Computed values

Task: estimate the r2SCAN meta-GGA result for a (10-10)-oriented surface of AsHfMo (space group P-62m) (18.3 Å thick).
Answer: specific surface energy 2.1 J/m2